compound & system & method & remark & ΔΔE_ads vs. clean surface (positive = weaker binding) [eV] \\
\hline
SiH2CH3 adsorbed on Ni/Si-terminated NiSi(111) precovered with 1.3 iPr-amd per nm² & 1.54 nm² cell, iPr-amd: N,N'-diisopropylacetamidinate & rev-vdW-DF2 & this method missed its lab check on clean surfaces; the clean surface's cell may differ in width & 0.16 \\
SiHCl3 adsorbed on the Si-terminated Mo3Si(110) surface precovered with 8.9 Si atoms/nm² & 1.35 nm² cell & r2SCAN+rVV10//rev-vdW-DF2 & the same calculation in rev-vdW-DF2 missed its lab check on clean surfaces; it binds differently on the clean surface & 0.04 \\
O adatom on Ru(10-15) at an ethylbenzene precoverage of 1.8×10¹⁴ cm⁻² & 1.69 nm² cell, PhEt: ethylbenzene & rev-vdW-DF2 & this method missed its lab check on clean surfaces; the clean surface's cell may differ in width & -0.10 \\
SiHI2 adsorbed on Si-terminated tetragonal WSi2(112) precovered with 4.8 CH3 per nm² & 1.24 nm² cell & r2SCAN+rVV10//rev-vdW-DF2 & the same calculation in rev-vdW-DF2 missed its lab check on clean surfaces; the surface itself rearranges; the layer rearranges into a higher form than its reference, and a lower one may exist; an adsorbed state may be short-lived & 1.20 \\
Al(CH3)2 on Al/Sc-terminated Al3Sc(111) with preadsorbed acac (2.5 nm⁻²) & 2.03 nm² cell, acac: acetylacetonate & optB88-vdW//rev-vdW-DF2 & the same calculation in rev-vdW-DF2 missed its lab check on clean surfaces; the clean surface's cell may differ in width; it binds differently on the clean surface & -0.40 \\
Mo(PhMe) adsorbed on Mo(110) precovered with 9.1 O per nm² & 1.75 nm² cell & RPBE//rev-vdW-DF2 & the same calculation in rev-vdW-DF2 missed its lab check on clean surfaces; an adsorbate's ring lies on the surface, and has nearly left its metal; the clean surface was searched harder than the layer; the clean surface's cell may differ in width; it binds differently on the clean surface & 0.13 \\
Al(CH3)3 adsorbed on Al-terminated RuAl(100) precovered with 1.9 dmbd per nm² & 1.61 nm² cell, dmbd: 2,3-dimethylbutadiene & r2SCAN+rVV10//rev-vdW-DF2 & the same calculation in rev-vdW-DF2 missed its lab check on clean surfaces; the clean surface's cell may differ in width & 0.40 \\
N2H4(ads) on Rh(111) at a preadsorbed hfac coverage of 1.3 nm⁻² & 1.57 nm² cell, hfac: hexafluoroacetylacetonate & r2SCAN+rVV10//rev-vdW-DF2 & the same calculation in rev-vdW-DF2 missed its lab check on clean surfaces; the slab's lower magnetic state isn't used; the clean surface's cell may differ in width & -0.61 \\